Crystal  Symmetry  Functional  Remark  Result
Sr3MgTiN4  Pnna  r2SCAN meta-GGA  -  computed Kane energy EP of the lowest direct interband transition 0.01 eV
LiAlW2O8  P-4m2  r2SCAN meta-GGA  -  E_form -2.4 eV per atom
AgScS2  C2221  r2SCAN+rVV10  without LO-TO splitting  highest Γ-point phonon frequency 381 1/cm
K2PtSe2  Immm  r2SCAN meta-GGA  -  high-frequency dielectric constant 5.56